Calculated properties

| crystal | symmetry | case | functional | remark | result |
|---|---|---|---|---|---|
| pseudomorphic Ni on Mo(110) | - | - | r2SCAN+rVV10 | - | lower principal misfit strain (positive if stretched) (against its own fcc (111)) 4.7 %; higher principal misfit strain (positive if stretched) (against its own fcc (111)) 28.3 %; ε∥ relative to bcc (110) at the same atomic volume (+ tensile, − compressive) 14.3 % |
| monoclinic hafnia | - | Cu_Hf, charge -1, spin 1, about C1 symmetry, nucleus: Cu with 6 O at 1.92 to 2.31 Å, part of the defect and with the most spin | DD-PBE0 on HSE06 geometries | transition-metal guests' couplings missed their lab check; the ground state is unsure; the orbital term is left out, and may be large | b(⁶³Cu) in A∥ = a + 2b -17.7 MHz |
| Sc6Pb5 | Ibam, no. 72 | r²SCAN geometry, c < a < b setting | r2SCAN+SOC + Boltzmann transport with a constant mean free path | the same calculation in r2SCAN missed its lab check | Hall carrier density at 295 K from the absolute value of the average Hall coefficient 1.17 ×10²² cm⁻³; Hall mobility at 295 K normalized to a 1 nm mean free path 0.836 cm²/Vs |
| amorphous HfF4 | - | top Hf atom (originally bonded to 6 F) carrying 3 HCOO (the surface has 3 F fewer), 1.39 nm² surface cell | r2SCAN+rVV10 | one site of one small amorphous model | atomic charge of Hf from Bader analysis 2.88 e; Q_Bader(ligands, total) -2.02 e; outward movement of the Hf atom 0.07 angstrom; d_min(Hf–surface) 2.08 angstrom; number of bonds still linking the Hf atom to the surface 3 |
| wurtzite BeO | P63mc | interstitial H, charge +1, atom: Be with 4 O at 1.59 to 1.72 Å and 3 Be at 2.16 Å, 1.8 Å from the defect | r2SCAN ΔSCF | such values missed their lab check, which had only other elements | Be 1s core-level binding energy shift from the defect-free crystal 1.13 eV; initial-state term of ΔEB(Be 1s) (defective minus perfect crystal) 1.17 eV; final-state term of the Be 1s CLS (referenced to the defect-free bulk) -0.04 eV |
| vanadium disilicide (VSi2) | P6222, no. 180 | vanadium self-interstitial | RPBE | not checked against measurements | effective E_f of the defect in stoichiometric material at 300 °C 5.33 eV |
| low-density amorphous InGaZnO4 (5.24 g/cm³) | - | In atom (bonded to 6 O; to 5 O without the defect; 3.13 Å from the defect) at interstitial H (charge -1; as a hydroxyl; nearest metals Ga at 2.5 Å, In at 2.6 Å, In at 2.8 Å, In at 2.8 Å and In at 3.1 Å) | HSE06 on r2SCAN geometries | such values missed their lab check, which had only other elements; a learned potential made the glass; metals trap two of the electrons, and in HSE06 such forms are almost never as stable as charge +1 | nuclear quadrupole interaction constant C_Q(¹¹⁵In) 227 MHz |
| antipolar orthorhombic (Pbca) HfO2 with Ca on 3.12% of the cation sites and compensating vacancies on 1.56% of the O sites | - | clamped to the polar phase's (111) plane at +2% biaxial strain, in its own lowest orientation, one quasi-random Hf31CaO63 cell | HSE06 on r2SCAN+rVV10 geometries | not checked against measurements | energy relative to the polar o-phase (Pca2_1) film -4.0 meV per formula unit |
| SiO2(101) surface in the α-cristobalite phase with a silanol number of 4.9 OH/nm² (single silanols) | - | etch step (*O)SiF3 + CF2(g) → SiF3-CF2-*O (CF2 inserting into the Si-O back bond; once the site has reacted with 2 HF), 1.63 nm² surface cell | r2SCAN+rVV10 | - | ΔZPE‡ (relative to the adsorbed state) 0.02 eV; vibrational zero-point correction to the saddle-point energy relative to the infinitely separated reactants 0.08 eV; change in zero-point energy upon adsorption, before reaction 0.06 eV; change in zero-point energy from the separated reactants to the product 0.11 eV |
| the gas-phase dissociative ionization e⁻ + ZnH(NEtMe) → Zn(NEtMe)⁺ + H + 2 e⁻ | - | - | ωB97M-V//ωB97X-D3(BJ) | not checked against measurements | thermodynamic threshold (T = 0 K) 10.72 eV |
| cluster of 6 Nb atoms on Ru(0001) | - | unreacted with the surface | RPBE | the same calculation in r2SCAN+rVV10 missed its lab check; a larger cell may hold a lower, longer shape | energy of the heaped or upright form less the flat-lying form 1.31 eV |
| amorphous indium gallium zinc oxide with an atomic ratio of In:Ga:Zn = 2:2:1 | - | Ga atom (bonded to 5 O; 3.96 Å from the defect) at interstitial H (charge -1; as H on metal; nearest metals In at 1.9 Å, In at 2.0 Å, In at 2.2 Å, Zn at 2.9 Å and Ga at 3.2 Å) | HSE06 on r2SCAN geometries | such values missed their lab check; a learned potential made the glass; usually not the lowest form at this charge | gallium-71 quadrupolar coupling C_Q 17.2 MHz |
| a-In-Ga-Zn-O (In:Ga:Zn = 10:1:1) containing an O_i defect | - | local structure when q = 0: peroxide unit, one O bound to Zn/In at 2.00/2.14 Å, the other to In/In at 2.17/2.41 Å | DD-PBE0 | a learned potential made the glass; not checked against measurements, and a related check on crystals missed; a single hole may be bound too weakly; one site in one model; a lower form of another sort isn't counted | Ec − ε(0/-1) 0.52 eV; Ec − ε(-1/-2) 1.25 eV; ε(0/-1) − Ev 2.18 eV; ε(-1/-2) − Ev 1.45 eV |
| zinc-blende SiGe | F-43m, no. 216 | Cr_Si, ordered-alloy cell, N↑ − N↓ equivalent to 2 μB with defect charge 0 and 3 μB with defect charge -1 | HSE06 hybrid DFT | may be a broken-symmetry spin state; such energies were too low in their lab check | classical (Franck-Condon) emission energy for radiative electron capture at charge 0 0.33 eV; vertical absorption energy for exciting an electron from the defect at charge -1 to the conduction band 0.60 eV; Eem^vert (h⁺ capture, initial q = -1) 0.49 eV; vertical optical ionization energy, hole to the valence band, initial charge state 0 0.76 eV |
| gas-phase dissociative electron attachment e⁻ + Hf(NMe2)(OH)3 → Hf(OH)3⁻ + NMe2 | - | - | r2SCAN-D4//ωB97X-D3(BJ) | not checked against measurements | thermodynamic threshold (T = 0 K) 3.39 eV |
| Al-doped antipolar orthorhombic Pbca ZrO2 with 6.25% Al on the cation sites and 1.56% charge-compensating O vacancies on the O sites | - | in-plane cell vectors of the polar phase's (001) plane scaled by +2% biaxial strain, own orientation of lowest energy, one special quasi-random Zr30Al2O63 cell | DFT (PBEsol) | not checked against measurements; the polar phase is strongly distorted | energy relative to the polar o-phase (Pca2_1) film 5.5 meV per formula unit |
| Mo(NH3)(CO)5 on Mo/N-terminated β-Mo2N(001) | - | - | rev-vdW-DF2 | this method missed its lab check | formation energy relative to Mo(s), CH4(g), H2O(g), NH3(g) and H2(g) 5.28 eV |
| wurtzite gallium nitride | P63mc, no. 186 | N_i–B_Ga pair, charge +2, spin 1/2, about Cs symmetry, nucleus: B with 3 N at 1.45 to 1.47 Å, part of the defect, 1.45 Å from the atom with the most spin | r2SCAN on HSE06 geometries | in a test radical the isotropic part was over 25% off the all-electron value | isotropic ¹¹B hyperfine coupling constant -22.7 MHz; A_dip(¹¹B) (A∥ = A_iso + 2A_dip) 2.23 MHz |
| Σ19 (532)[-111] symmetric tilt grain boundary in fcc Ag | - | - | DFT (PBEsol) | the same calculation in r2SCAN missed its lab check | grain-boundary energy, γGB 0.658 J m⁻² |
| additional titanium atom in the amorphous NbN matrix | - | relaxed from the largest voids, site-averaged | RPBE on r2SCAN geometries | the same calculation in r2SCAN missed its lab check; a learned potential made the glass; some hops end in hardly any well; the glass settled further at some sites; single hops understate the barrier to diffusion | minimum single-hop barrier 1.32 eV; solution energy at the saddle point of the lowest-barrier hop, relative to bulk Ti 0.19 eV |
| gaseous Al(CF3)Cl | - | name: chloro(trifluoromethyl)aluminium | ωB97M-V//ωB97X-D3(BJ) | - | weight of the vertical-ionisation hole orbital outside the span of the occupied free-atom shells 8 %; r_rms (ionized orbital, vertical ionization) 1.8 angstrom |
| zinc sulphide (ZnS) | F-43m, no. 216 | intrinsic-type stacking fault on the (111) plane, ε⊥ = +3% (tension positive), energies as enthalpies at the resulting constant normal stress | HSE06 on r2SCAN geometries | not checked against measurements | planar fault energy 2.1 mJ/m² |
| amorphous Si3N4 with surface densities of 4.3 NH2 and 4.3 NH per nm² | - | MoCl5 adsorbed on a full inhibitor layer of pivalic acid (bound by tBuCOOH + NH2* → C5H9O2* + NH3; 3.4 per nm²), less one molecule per cell,, 1.16 nm² slab cell, gas phase at 10 Pa | transition-state theory on r2SCAN+rVV10 | not checked against measurements; one patch of a glass that a learned potential made; the slab has a lower form; with estimated vibrations | log10(equilibrium coverage) of the molecularly adsorbed species at 400 °C, as a fraction of sites and with reactions neglected -6.8 |
| reaction H2* → 2 H* on Sc/Si-terminated ScSi(010) (axes c < a < b) | - | - | harmonic transition-state theory on r2SCAN+rVV10//rev-vdW-DF2 | the same calculation in rev-vdW-DF2 missed its lab check on barriers; the program warned about an electronic state | log10(kf/s⁻¹) at 200 °C 7.3; log10(kf/s⁻¹) at 300 °C 8.1; log10(kf/s⁻¹) at 400 °C 8.7; log₁₀(k_−1/s⁻¹), reverse step, per site with θ = 1 for each reacting adsorbate, T = 300 °C 3.5; log10 of the reaction probability per incident gas molecule at 300 °C -3.8 |
| bare (111)-oriented Cu2O substrate | - | etch step HCl(g) → Cl (on 1 Cu) + H (on 1 O) (HCl splitting its H-Cl bond, starting over Cu and O), 1.24 nm² surface cell | r2SCAN+rVV10 | the surface is metastable, as it has a lower form | change in zero-point energy from the separated reactants to the product 0.14 eV |
| LuGe2 | Cmcm | - | DFT (PBEsol) | not checked against measurements | Fermi surface area (both spin channels included) 23.8 Å⁻²; average Fermi velocity 8.62 ×10⁵ m/s; density of states at the Fermi level 0.360 states/(eV atom) |
| MoCl4(NH2)⁻ formation by electron attachment to gas-phase MoCl5(NH2) with loss of a neutral chlorine atom | - | - | B2GP-PLYP-D3(BJ)//ωB97X-D3(BJ) | not checked against measurements | thermodynamic threshold (T = 0 K) -2.11 eV |
| amorphous In-Ga-Zn oxide (In:Ga:Zn = 3:1:1) | - | O atom (neighbours Ga at 1.91 Å (which has 5 O), Zn at 1.98 Å (4 O), Zn at 2.06 Å (5 O), In at 2.08 Å (6 O); 3.38 Å from the defect) at an O vacancy (charge 0; the missing O was bonded to 2 In and 1 Zn; nearest metals In at 1.7 Å, Zn at 1.8 Å, In at 1.9 Å, In at 3.3 Å and Zn at 3.3 Å), 1 eV broadening, energy scale calibrated to ZnO's measured peak | r2SCAN with half a core hole | not checked against measurements; a learned potential made the glass; it may ionize in a larger cell; includes a lasting rearrangement of the glass | O K-edge absorption intensity at the top of peak 1 of 2 (as a cross section) 1.18 Mb; maximum cross-section σ_max of O K-edge absorption peak 2 of 2 1.24 Mb |
| hcp Co | P63/mmc | Nb migration by the vacancy mechanism, path: the lowest for long-range travel, on Co's site, paired with a vacancy of Co | RPBE | a rival form or path lies close; this method missed its lab check | lowest principal value of the migration dipole tensor, P_saddle − ⟨P_ground⟩ with the ground state averaged over its orientations (positive when it dilates the lattice) -1.6 eV; ΔP2 (ΔP1 ≤ ΔP2 ≤ ΔP3), principal values of the saddle-point elastic dipole minus the orientation-averaged ground-state dipole, positive = expansive 4.9 eV; largest principal value of the saddle-point elastic dipole tensor relative to the orientationally averaged ground-state dipole tensor (positive for lattice expansion) 7.0 eV |
| gas-phase reaction SiMe3 → SiMe2 + Me | - | - | r2SCAN-D4//PBE0-D3(BJ) | - | bond strength as the dissociation enthalpy at T = 298 K 278.5 kJ/mol |
| 4H-SiC (P63mc) doped with antimony to 1.0×10²¹ cm⁻³ (2.08% of the silicon sites) | - | neutral dopants periodically arranged on hexagonal sites (4 C neighbors, symmetry 3m), undoped lattice constants from r2SCAN, SOC omitted | TASK on r2SCAN geometries | not checked against measurements; another form is close in energy, and other methods may prefer it | EF − EC 0.380 eV |
| electron-induced loss of a singly charged bromine cation from gas-phase SrBr2 leaving neutral SrBr and 2 free electrons | - | - | B2GP-PLYP-D3(BJ)//ωB97X-D3(BJ) | not checked against measurements | thermodynamic threshold (T = 0 K) 15.89 eV |